Fe₂PtCo (Pmmm, No. 47), keeping the Fe₂PtPd lattice by DFT (PBEsol) → net magnetic moment 1.92 μB/atom
Sr₂ZrSnO₆ (I4/m, No. 87) by DFT (PBE) → energy relative to the Amm2 structure -43.13 meV/atom